Computed values

r2SCAN predicts that Ti2Nb3Al2Si2 (Pnma) has a ρ of 5.43 g/cm³, a decomposition energy (negative if stable) of 144 meV per atom, a cohesive energy per atom of 5.53 eV per atom and a density of states at the Fermi level of 0.41 per eV per atom.
r2SCAN gives CaIrO3 (Pbam) a ρ of 8.05 g/cm³, a decomposition energy (negative if stable) of 112 meV per atom, a cohesive energy per atom of 5.33 eV per atom and a density of states at the Fermi level of 0.27 per eV per atom.
r2SCAN+D4 gives Tb4Y6Te15 (C2/m) a ρ of 5.85 g/cm³ and a decomposition energy (negative if stable) of 49 meV per atom.
r2SCAN predicts that Ag4MgAl3O8 (R-3m) has a ρ of 6.16 g/cm³, a decomposition energy (negative if stable) of 23 meV per atom, a cohesive energy per atom of 4.92 eV per atom and a density of states at the Fermi level of 0.27 per eV per atom.
r2SCAN+rVV10 gives Li3Zn2Al7Sb4Te8 (P1) a ρ of 4.39 g/cm³ and a cohesive energy per atom of 3.30 eV per atom.
r2SCAN predicts that Si2O3S2 (C2/c) has a ρ of 2.29 g/cm³, a decomposition energy (negative if stable) of 94 meV per atom and a cohesive energy per atom of 5.41 eV per atom.
r2SCAN+rVV10 gives TbLu3Br6 (P2/m) a ρ of 5.83 g/cm³ and a decomposition energy (negative if stable) of 34 meV per atom.
vdW-DF3-opt2 predicts that AlGeTe (R-3m) has a ρ of 4.45 g/cm³ and a decomposition energy (negative if stable) of -30 meV per atom.